Calculated properties

Compound	Method	Remark	Standard deviation over vacancy sites of the energy change per H on trapping H from H$_{2}$ gas, charge 0 for the empty and +1 for the filled vacancy, Fermi level at the conduction band minimum (CBM) [eV]	Standard deviation over vacancy sites of the energy change per H on trapping H from H$_{2}$ gas, charge +2 for the empty and +1 for the filled vacancy, Fermi level at the conduction band minimum (CBM) [eV]
one H substituting for O in amorphous In-Ga-Sn oxide (In:Ga:Sn = 1:1:1)	DD-PBE0	a learned potential made the glass; not checked against measurements	0.53	0.33
one H substituting for O in amorphous In-Sn-Zn oxide (In:Sn:Zn = 4:1:1)	HSE06 (relaxed in HSE06)	a learned potential made the glass; not checked against measurements	0.28	0.45
H at an O vacancy site in amorphous Sn Zn oxide with Sn and Zn in the atomic ratio 2:1	r²SCAN	a learned potential made the glass; not checked against measurements	0.47	0.31